Calculated properties

[PBE+D3(BJ)] ordered Sn0.25Ge0.75 [P6_3mc], phosphorus incorporated on the germanium sublattice (PGe) (next to 3 Ge and 1 Sn), site fraction 1/24 (remark: doubtful): total magnetization of the cell = 0.435 μ_B, maximum spin magnetic moment on a single atom = 0.040 μ_B
[HSE06@PBE] TaNbO5 [P1], Mo substituting for Nb, 1 in 4 (remark: doubtful): total magnetization of the cell = 1 μ_B
[DFT-PBEsol] Na2 Ni1 O2 [C2/m], copper incorporated on the nickel sublattice (CuNi), site fraction 1/7 (remark: doubtful: it relaxed to a cell whose proportions differ from the given one's by over 8%): total magnetization of the cell = 1 μ_B, maximum spin magnetic moment on a single atom = 0.534 μ_B
[DFT-r2SCAN] LiNbO3-type MnTiO3, neutral manganese-on-titanium antisite (MnTi), cell size N_atoms = 40: total magnetization of the cell = 2.999 μ_B, maximum spin magnetic moment on a single atom = 4.418 μ_B
[DFT (LDA)] Al3 As2 P1 [P3m1], titanium incorporated on the aluminum sublattice (TiAl) (site 2 of 6), site fraction 1/18: total magnetization of the cell = 1.001 μ_B, maximum spin magnetic moment on a single atom = 0.693 μ_B
[DFT-PBEsol] Ga2 In1 N3 [P6_3mc], lead incorporated on the indium sublattice (PbIn), site fraction 1/6 (remark: doubtful): total magnetization of the cell = 0.125 μ_B, maximum spin magnetic moment on a single atom = 0.031 μ_B
[revPBE] ordered Hf0.75Zr0.25O2 [P-42m], neutral hafnium-site vacancy (VHf) (site 2 of 2), cell size N_atoms = 24: total magnetization of the cell = 4 μ_B, maximum spin magnetic moment on a single atom = 0.695 μ_B
[DFT-PBEsol] Ga1 In1 O3 [R-3], lead incorporated on the gallium sublattice (PbGa), 25% Pb-doped (remark: doubtful): total magnetization of the cell = 0.438 μ_B, maximum spin magnetic moment on a single atom = 0.109 μ_B